Calculated properties

| compound | case | method | remark | gas-phase electronic component of the free-energy barrier at 25 °C [kJ mol⁻¹] | continuum solvation correction ΔΔG_solv to the free-energy barrier at 25 °C [kJ mol⁻¹] | contribution of the zero-point energy change to the free energy of activation at 25 °C [kJ mol⁻¹] | ΔH‡_thermal (25 °C, excl. ZPE) [kJ mol⁻¹] | -TΔS term in the Gibbs free energy barrier at 25 °C [kJ mol⁻¹] |
|---|---|---|---|---|---|---|---|---|
| wet-etch step cleaving the Si-H bond of Si(GeH3)3-H (SiGe cluster model) with HF and H3O⁺ in water | direct mechanism with no adduct intermediate, 3 additional explicit waters, preformed etchant complex at 1 mol/L | ωB97M-V/SMD//B3LYP-D4 | this method missed its lab check | 58.3 | -5.5 | -0.1 | 1.4 | 54.7 |
| aqueous cleavage of the Si-O bond of Si(CH3)(OH)2-OSiH3 (a cluster model of a low-k organosilicate) by water (helped by acetic acid) | 3 extra explicit H2O, [etchant] = 1 M, associative pathway | ωB97M-V/SMD//B3LYP-D4 | this method missed its lab check | 20.0 | 17.6 | -1.7 | -4.0 | 62.8 |
| H3O⁺-assisted hydrolysis of the Mo–N bond of MoO2(OH)-NHMoO2OH (a model cluster for the oxidized molybdenum nitride surface) in water | hydrolytic pathway, 1 M etchant, 3 added explicit waters | ωB97M-V/SMD//B3LYP-D4 | this method missed its lab check; the metal has fewer neighbors than in many solids, so may react far more easily than its film; the metal may hold too few waters; ωB97M-V's barriers on metals are below measured ones; forms with a further bridge, which can be much lower, were left out | -20.2 | 53.7 | -2.7 | -4.0 | 7.8 |
| the aqueous cleavage of the Si-N bond of Si(NH2)2-NH in the ring Si(NH2)2NH(SiH2NH)3 (a cluster model of silicon nitride) by water (helped by H3PO4) | 3 further explicit waters, etchant at 1 mol/L, associative path | ωB97M-V/SMD//B3LYP-D4 | this method missed its lab check; probably overstates the barrier, as another protonated group would leave first; another path, with a much lower barrier, may be taken instead; ωB97M-V's Si-N barriers are far below those from measured etch rates | 81.3 | -29.3 | -2.2 | -2.0 | 5.1 |